Calculated properties

With r2SCAN+rVV10, we obtain for Ag3NbPo4 (P-43m) an atomic volume of 33.5 A^3/atom.